First-principles data

At the r2SCAN level, ZrV2C2 (Immm) shows a heat of formation of -0.79 eV atom⁻¹.
According to LDA, AgCu4NiIn2 (Pm) (remark: doubtful: it includes the strain energy of another functional's geometry) has a heat of formation of 0.00 eV atom⁻¹.
According to MS-PBEl, Co5Ga6 (Immm) (remark: doubtful: it includes the strain energy of another functional's geometry) has a heat of formation of -0.31 eV atom⁻¹.
At the HSE06 level, FeRh4AuGa2 (P4/mmm) (remark: doubtful: it includes the strain energy of another functional's geometry) shows a heat of formation of -0.55 eV atom⁻¹.